First-principles data

* homogeneous gas-phase protolytic reaction between ScCl3 and PH3 producing Sc(PH2)Cl2 and HCl: r2SCAN-D4//ωB97X-D3(BJ) (remark: the same calculation in ωB97M-V missed its lab check on transition metals' reaction enthalpies) Δ_rH(298 K) 156.9 kJ/mol
* gallium vacancy near the interface of Si3N4 with the two polar faces of Al0.25Ga0.75N, Al0.25Ga0.75N side of interface 1 with Si3N4 (Al0.25Ga0.75N(0001), metal polarity), distance 3.2 Å: DFT-r2SCAN (remark: one site in one model; shallow levels aren't counted; the defect moves or rebonds away from this site) q(E_F = E_VBM), Al0.25Ga0.75N 3 e, equilibrium charge state with E_F at the conduction band edge of Al0.25Ga0.75N -3 e
* H-passivated Ge(001)-(2×1), reaction CH3(g) + H* → CH4(g) (abstraction by a radical) at a surface Sn atom next to Ge, in-plane supercell area 2.56 nm²: r2SCAN+rVV10 (remark: not checked against measurements; an electron probably moves on adsorption; the surface has already gained unpaired spins) pre-reaction adsorption energy, negative when bound -0.57 eV
* non-crystalline HfF4, ligand transfer F* + Ga(CH3)3 → CH3* + GaF(CH3)2, which hands CH3 to a top Hf atom (originally bonded to 6 F), 1.39 nm² slab cell: transition-state theory on rev-vdW-DF2//r2SCAN+rVV10 (remark: r2SCAN+rVV10 missed its lab check on barriers; a higher saddle may lie on the way; one site of one small amorphous model; the products lie above the transition state) log10(rate/s⁻¹) per free site, from the gas at 1 Torr and 250 °C 4.3, log10(rate/s⁻¹) per free site, from the gas at 1 Torr and 350 °C 3.4
* α-cristobalite SiO2(101) with 4.9 single silanols per nm², band of the Hf-O stretch of OH bonded to Hf and Ti (mixed with the Hf-O stretch of O bonded to Hf and Ti; skeletal bend at Ti bonded to three Cl and two O; one mode per cell) at the reacting site after the step Hf-O-H* + TiCl4 → Hf-O-TiCl3* + HCl (earlier: HfCl4 binds at O-H and loses Cl as HCl, then H2O replaces the grafted group's Cl with OH, releasing HCl (three times)), 1.6 nm² cell: DFT-PBEsol (remark: such values missed their lab check in r2SCAN+rVV10; the product may have lower forms) ω_harm 540 cm⁻¹
* the reaction Cu(hfac)2(g) + [AlI3]2(g) + 21/2 H2(g) → CuAl(s) + Al(hfac)I2(g) + CH3CCH(g) + C2H4(g) + 2 H2O(g) + 6 HF(g) + 4 HI(g), hfac: hexafluoroacetylacetonate: ωB97M-V with measured sublimation enthalpies and rev-vdW-DF2's formation energy of the solid (remark: this method missed its lab check) reaction enthalpy ΔH at T = 298 K -0.94 eV
* θ-TaN(0001), with a full layer of NH in the places of the next N, reaction N-TaCl4* + H → N-TaCl3* + HCl (ligand's removal by a hydrogen atom; following N-H* + TaCl5 → N-TaCl4* + HCl; the grafted Ta is bonded to one N of the surface), in-plane supercell area 0.89 nm²: r2SCAN+rVV10 (remark: its electronic state is in doubt) ZPE contribution to the saddle-point energy relative to the separated reactants 0.04 eV, change in zero-point energy on adsorption, before reaction 0.03 eV
* MgO (space group Fm-3m), B on Mg's site next to Sc on Mg's site, charge -1, spin 1/2, about Cs symmetry, nucleus: Sc with 6 O at 2.05 to 2.41 Å and 1 B at 2.38 Å, part of the defect, 2.38 Å from the atom with the most spin: DFT-HSE06 (remark: transition-metal guests' couplings missed their lab check) a_iso(⁴⁵Sc) -8.84 MHz, ⁴⁵Sc dipolar hyperfine coupling constant T (A_∥ = a_iso + 2T) 8.86 MHz